Simulation summary

the gas-phase reaction [Hf(SMe)4]2 → 2 Hf(SMe)4 by a collision-limit estimate on r²SCAN-D4//PBE0-D3(BJ) (remark: not checked against measurements) → upper-limit estimate of log10(k∞ / s⁻¹) at T = 200 °C 3.9, upper-limit estimate of log10(k∞ / s⁻¹) at T = 300 °C 6.7, upper-limit estimate of log10(k∞ / s⁻¹) at T = 400 °C 8.6
the gas-phase reaction NbCl4(OiPr) → NbCl4 + OiPr by a collision-limit estimate on ωB97M(2)//PBE0-D3(BJ) (remark: not checked against measurements) → upper-limit estimate of log10(k∞ / s⁻¹) at T = 200 °C -18.2, upper-limit estimate of log10(k∞ / s⁻¹) at T = 300 °C -11.6, upper-limit estimate of log10(k∞ / s⁻¹) at T = 400 °C -6.9
gas-phase reaction As(NMe2)2 → As(NMe2) + NMe2 by a collision-limit estimate on ωB97M(2)//PBE0-D3(BJ) (remark: not checked against measurements; a ground state's spin is unsure) → upper-limit estimate of log10(k∞ / s⁻¹) at T = 200 °C -7.5, upper-limit estimate of log10(k∞ / s⁻¹) at T = 300 °C -3.0, upper-limit estimate of log10(k∞ / s⁻¹) at T = 400 °C 0.2
gas-phase reaction Mo(nPr)Cl5 → MoCl5 + nPr by a collision-limit estimate on ωB97M(2)//PBE0-D3(BJ) (remark: not checked against measurements) → upper-limit estimate of log10(k∞ / s⁻¹) at T = 200 °C 10.5, upper-limit estimate of log10(k∞ / s⁻¹) at T = 300 °C 12.2
gas-phase reaction TaO(NH2)3 → TaO(NH2)2 + NH2 by a collision-limit estimate on ωB97M(2)//PBE0-D3(BJ) (remark: not checked against measurements; a structure keeps a stray imaginary mode) → upper-limit estimate of log10(k∞ / s⁻¹) at T = 200 °C -29.2, upper-limit estimate of log10(k∞ / s⁻¹) at T = 300 °C -21.0, upper-limit estimate of log10(k∞ / s⁻¹) at T = 400 °C -15.3
the gas-phase reaction Zr(SiH3)4 → Zr(SiH3)3 + SiH3 by a collision-limit estimate on PBE0-D3(BJ) (remark: not checked against measurements) → upper-limit estimate of log10(k∞ / s⁻¹) at T = 200 °C -6.7, upper-limit estimate of log10(k∞ / s⁻¹) at T = 300 °C -2.4, upper-limit estimate of log10(k∞ / s⁻¹) at T = 400 °C 0.6
gas-phase reaction Ti(MeCp)Me3 → Ti(MeCp)Me2 + Me by a collision-limit estimate on PBE0-D3(BJ) (remark: not checked against measurements) → upper-limit estimate of log10(k∞ / s⁻¹) at T = 200 °C -6.2, upper-limit estimate of log10(k∞ / s⁻¹) at T = 300 °C -1.9, upper-limit estimate of log10(k∞ / s⁻¹) at T = 400 °C 1.1
gas-phase reaction MnCp(CO)2(N2) → MnCp(CO)(N2) + CO by a collision-limit estimate on ωB97M(2)//PBE0-D3(BJ) (remark: not checked against measurements; far from the other functionals) → upper-limit estimate of log10(k∞ / s⁻¹) at T = 200 °C -11.4, upper-limit estimate of log10(k∞ / s⁻¹) at T = 300 °C -6.1, upper-limit estimate of log10(k∞ / s⁻¹) at T = 400 °C -2.4
gas-phase reaction InBr → In + Br by a collision-limit estimate on ωB97M-V//PBE0-D3(BJ) (remark: not checked against measurements; spin-orbit coupling is treated only roughly) → upper-limit estimate of log10(k∞ / s⁻¹) at T = 200 °C -25.7, upper-limit estimate of log10(k∞ / s⁻¹) at T = 300 °C -18.7, upper-limit estimate of log10(k∞ / s⁻¹) at T = 400 °C -13.8
gas-phase reaction HfBr(NMe2)3 → Hf(NMe2)3 + Br by a collision-limit estimate on r²SCAN-D4//PBE0-D3(BJ) (remark: not checked against measurements) → upper-limit estimate of log10(k∞ / s⁻¹) at T = 200 °C -35.6, upper-limit estimate of log10(k∞ / s⁻¹) at T = 300 °C -26.4, upper-limit estimate of log10(k∞ / s⁻¹) at T = 400 °C -19.9
gas-phase reaction WCp2H2 → WCpH2 + Cp by a collision-limit estimate on PBE0-D3(BJ) (remark: not checked against measurements; a ground state's spin is unsure) → upper-limit estimate of log10(k∞ / s⁻¹) at T = 200 °C -35.3, upper-limit estimate of log10(k∞ / s⁻¹) at T = 300 °C -25.3, upper-limit estimate of log10(k∞ / s⁻¹) at T = 400 °C -18.2
gas-phase reaction Ga(nPr)Cl2 → GaCl2 + nPr by a collision-limit estimate on ωB97M-V//PBE0-D3(BJ) (remark: not checked against measurements) → upper-limit estimate of log10(k∞ / s⁻¹) at T = 200 °C -13.8, upper-limit estimate of log10(k∞ / s⁻¹) at T = 300 °C -7.9, upper-limit estimate of log10(k∞ / s⁻¹) at T = 400 °C -3.8
gas-phase reaction ZnCl(Me-amd) → Zn(Me-amd) + Cl, Me-amd: N,N'-dimethylacetamidinato by a collision-limit estimate on CCSD(T)//PBE0-D3(BJ) (remark: not checked against measurements) → upper-limit estimate of log10(k∞ / s⁻¹) at T = 200 °C -33.6, upper-limit estimate of log10(k∞ / s⁻¹) at T = 300 °C -24.7, upper-limit estimate of log10(k∞ / s⁻¹) at T = 400 °C -18.5
gas-phase reaction [GaMe]2 → 2 GaMe by a collision-limit estimate on ωB97M-V//PBE0-D3(BJ) (remark: not checked against measurements; at the collision or kT/h limit) → upper-limit estimate of log10(k∞ / s⁻¹) at T = 200 °C 13.0, upper-limit estimate of log10(k∞ / s⁻¹) at T = 300 °C 13.1, upper-limit estimate of log10(k∞ / s⁻¹) at T = 400 °C 13.1
gas-phase reaction La(OEt)3 → La(OEt)2 + OEt by a collision-limit estimate on PBE0-D3(BJ) (remark: not checked against measurements) → upper-limit estimate of log10(k∞ / s⁻¹) at T = 200 °C -28.1, upper-limit estimate of log10(k∞ / s⁻¹) at T = 300 °C -19.8, upper-limit estimate of log10(k∞ / s⁻¹) at T = 400 °C -14.0
gas-phase reaction YBr → Y + Br by a collision-limit estimate on ωB97M-V//PBE0-D3(BJ) (remark: not checked against measurements) → upper-limit estimate of log10(k∞ / s⁻¹) at T = 200 °C -32.6, upper-limit estimate of log10(k∞ / s⁻¹) at T = 300 °C -24.3, upper-limit estimate of log10(k∞ / s⁻¹) at T = 400 °C -18.5
gas-phase reaction [AlMe2(NH2)]2 → 2 AlMe2(NH2) by a collision-limit estimate on ωB97M(2)//PBE0-D3(BJ) (remark: not checked against measurements) → upper-limit estimate of log10(k∞ / s⁻¹) at T = 200 °C -5.4, upper-limit estimate of log10(k∞ / s⁻¹) at T = 300 °C -1.0, upper-limit estimate of log10(k∞ / s⁻¹) at T = 400 °C 2.1
gas-phase reaction BiMe2(SMe) → BiMe2 + SMe by a collision-limit estimate on ωB97M(2)//PBE0-D3(BJ) (remark: not checked against measurements) → upper-limit estimate of log10(k∞ / s⁻¹) at T = 200 °C -6.5, upper-limit estimate of log10(k∞ / s⁻¹) at T = 300 °C -2.2, upper-limit estimate of log10(k∞ / s⁻¹) at T = 400 °C 0.8
the gas-phase reaction Ba(Me-amd)2 → Ba(Me-amd) + Me-amd, Me-amd: N,N'-dimethylacetamidinato by a collision-limit estimate on PBE0-D3(BJ) (remark: not checked against measurements) → upper-limit estimate of log10(k∞ / s⁻¹) at T = 200 °C -20.1, upper-limit estimate of log10(k∞ / s⁻¹) at T = 300 °C -13.2, upper-limit estimate of log10(k∞ / s⁻¹) at T = 400 °C -8.3
gas-phase reaction SnHEt3 → SnHEt2 + Et by a collision-limit estimate on CCSD(T)//PBE0-D3(BJ) (remark: not checked against measurements) → upper-limit estimate of log10(k∞ / s⁻¹) at T = 200 °C -10.2, upper-limit estimate of log10(k∞ / s⁻¹) at T = 300 °C -4.9, upper-limit estimate of log10(k∞ / s⁻¹) at T = 400 °C -1.2
gas-phase reaction MnCp(C2H4)(CO)2 → MnCp(CO)2 + C2H4 by a collision-limit estimate on CCSD(T)//PBE0-D3(BJ) (remark: not checked against measurements; a ground state's spin is unsure) → upper-limit estimate of log10(k∞ / s⁻¹) at T = 200 °C 2.7, upper-limit estimate of log10(k∞ / s⁻¹) at T = 300 °C 5.7, upper-limit estimate of log10(k∞ / s⁻¹) at T = 400 °C 7.8
gas-phase reaction Sn(iBu)4 → Sn(iBu)3 + iBu by a collision-limit estimate on r²SCAN-D4//PBE0-D3(BJ) (remark: not checked against measurements) → upper-limit estimate of log10(k∞ / s⁻¹) at T = 200 °C -6.5, upper-limit estimate of log10(k∞ / s⁻¹) at T = 300 °C -1.6, upper-limit estimate of log10(k∞ / s⁻¹) at T = 400 °C 1.8
gas-phase reaction Sc(nacnac)3 → Sc(nacnac)2 + nacnac, nacnac: N,N'-dimethyl-2,4-pentanediiminato by a collision-limit estimate on r²SCAN-D4//PBE0-D3(BJ) (remark: not checked against measurements; the functionals disagree widely) → upper-limit estimate of log10(k∞ / s⁻¹) at T = 200 °C -18.1, upper-limit estimate of log10(k∞ / s⁻¹) at T = 300 °C -11.1, upper-limit estimate of log10(k∞ / s⁻¹) at T = 400 °C -6.2
the gas-phase reaction [Cu(NMe2)]2 → 2 Cu(NMe2) by a collision-limit estimate on PBE0-D3(BJ) (remark: not checked against measurements) → upper-limit estimate of log10(k∞ / s⁻¹) at T = 200 °C -6.6, upper-limit estimate of log10(k∞ / s⁻¹) at T = 300 °C -2.0, upper-limit estimate of log10(k∞ / s⁻¹) at T = 400 °C 1.2